crystal	space group	system	theory	shortest Cl–Cl distance [Å]	minimum interatomic distance r_min for Cl-Ir pairs [Å]	shortest Ir–Ir distance [Å]
Ir	Fm-3m	randomly placed Cl atoms on Ir sites, 2.9 per 100 lattice sites	DFT (PBEsol)	2.67	2.24	2.60